First-principles data

Calculations on Ba3Ti3O8 (C2/m, monoclinic) with Meep, on r2SCAN yield an extinction ratio of the wire grid at 248 nm of 24.9 dB and a 248 nm transmittance as a wire-grid polarizer of 48 %.
Calculations on Sc2TeSe2 (Immm, orthorhombic) with r2SCAN's bands fitted to HSE06's (with spin-orbit coupling) yield an energy gap E_g of the band structure used, at the HSE06+SOC level of 0.89 eV.
With r²SCAN, we obtain for TmZr2Pb (Cmcm) (remark: 4f moments left out) a magnetization M of 0.00 Bohr magnetons per atom.
With DD-r2SCANH with spin-orbit coupling, we obtain for spinel ZnGa2O4 (Fd-3m) a computed bandgap of 5.58 eV.
With r2SCANh, we obtain for perovskite LuGaO3 (Pnma, orthorhombic) an E_form of -3.00 eV/atom.
Calculations on a (112)-oriented KBaAg2Te4 surface (I4mm, tetragonal) with r2SCAN+rVV10 yield a γ_surf of 0.50 J m⁻².
With r²SCAN, we obtain for the (0001) surface of Y3InSe6 (R3) a γ_surf of 0.21 J m⁻².
Calculations on Ca3Ga2P4 (C2/c, monoclinic) (temperature: 300, mass of: Ga, mass: 27.0) with Boltzmann equation in the hybrid HSE06, with Ga's mass set to 27 yield a κ_C/(κ_P + κ_C) at T = 300 K (phonon BTE, HSE06, mass substitution on one element) of 16.95 %, a HSE06-BTE ratio of four-phonon to total scattering for heat-conducting modes at T = 300 K, with the mass of one atomic species altered of 17.8 %, a Λ_50% of κ_L accumulation (300 K, BTE, HSE06, one element's mass changed) of 16.5 nm, an a-axis phonon thermal conductivity κ_ph at T = 300 K from HSE06 Boltzmann transport with one element's mass artificially changed of 2.05 W/m-K, a κ_ph,b (300 K, HSE06 BTE, modified mass for one atomic species) of 2.16 W/m-K and a κ_lat,c (300 K, BTE, HSE06, mass substitution on one element) of 1.84 W/m-K.
Calculations on La3RuIn (P63/mmc, hexagonal) with r²SCAN yield a volumetric mass density of 6.98 g/cm³, a formation energy ΔE_cp relative to the most competing phases of -43 meV atom⁻¹, a crystal binding energy relative to isolated atoms of 4.60 eV/atom and a N(E_F) of 0.49 per eV per atom.
With r2SCAN+rVV10, we obtain for In2BiSe (P21/c) a volumetric mass density of 6.66 g/cm³, a formation energy ΔE_cp relative to the most competing phases of 142 meV atom⁻¹ and a crystal binding energy relative to isolated atoms of 2.84 eV/atom.
With r²SCAN, we obtain for Mg3MoO6 (R-3, rhombohedral) a volumetric mass density of 4.07 g/cm³, a formation energy ΔE_cp relative to the most competing phases of 61 meV atom⁻¹ and a crystal binding energy relative to isolated atoms of 5.40 eV/atom.
With r²SCAN, we obtain for a (11-20)-oriented MoAl5 surface (R-3c, rhombohedral) an E_vac − E_F of 4.21 eV.
As measured, Ni3Sn4 (C2/m) has a density of 8.64 g/cm³. With r²SCAN, we obtain for Ni3Sn4 (C2/m, monoclinic) a volumetric mass density of 8.68 g/cm³, a formation energy ΔE_cp relative to the most competing phases of 9 meV atom⁻¹ and a N(E_F) of 0.39 per eV per atom.
Calculations on Cu3Ag (P4/nmm, tetragonal) with r²SCAN yield a magnetization M of 0.00 Bohr magnetons per atom.
Calculations on Na3V3O8 (C2/c, monoclinic) with r2SCAN+U yield a volumetric mass density of 3.33 g/cm³ and a formation energy ΔE_cp relative to the most competing phases of 2 meV atom⁻¹.
With r2SCAN+D4, we obtain for a (20-1)-oriented Ge2SiP3 surface (C2/m, monoclinic) an IP of 5.51 eV.
Calculations on Sc2TeS2 (Immm, orthorhombic) with r2SCAN+rVV10 yield a volumetric mass density of 3.77 g/cm³, a formation energy ΔE_cp relative to the most competing phases of 25 meV atom⁻¹ and a crystal binding energy relative to isolated atoms of 5.35 eV/atom.
With AMSET without the carriers' screening of phonons (r2SCAN's bands fitted to HSE06's, with spin-orbit coupling), we obtain for ordered CdTe0.75Se0.25 (Pmm2, orthorhombic) a fraction of electron scattering due to polar phonons in the pure crystal at 300 K of 97 %, a best-to-worst-axis S²σ ratio at 300 K from AMSET, at the electron concentration that maximizes the best-axis S²σ of 1.0, an n-type PF_max at 300 K (AMSET, best axis) of 3.0 μW/(cm K²), an n-type electrical conductivity from AMSET at a carrier density of 10¹⁹ cm⁻³ and T = 300 K of 455 S/cm and an electron mobility at n = 10¹⁹ cm⁻³ and 300 K (AMSET) of 284 cm²/(V s).
Calculations on Mg2GeSiAs4 (I-4, tetragonal) with HSE yield a computed bandgap of 1.81 eV.
Calculations on TiTaSbO6 (P-1) with G0W0@r2SCAN (with r2SCAN's spin-orbit coupling added) yield a smallest direct bandgap in single-shot GW (G₀W₀) with spin–orbit effects of 4.26 eV and a lowest direct bandgap relative to the fundamental bandgap (one-shot GW with spin-orbit interaction) of 0.04 eV.
Calculations on a (10-12)-oriented Ti3GeN2 surface (P63/mmc, hexagonal) with r²SCAN yield a γ_surf of 1.77 J m⁻².
Calculations on Sr2VBr6 (C2/m) with r2SCAN+U+rVV10 yield a volumetric mass density of 4.19 g/cm³ and a formation energy ΔE_cp relative to the most competing phases of 66 meV atom⁻¹.
Calculations on rock-salt LaAs (Fm-3m) with r2SCAN with spin-orbit coupling yield a signed inversion gap at the r2SCAN level (positive if normal, negative if inverted) of 0.27 eV.
Calculations on Tc2Ge (I4/mmm, tetragonal) with r²SCAN yield a modulus of elasticity in shear of 101 GPa and an elastic modulus of 269 GPa.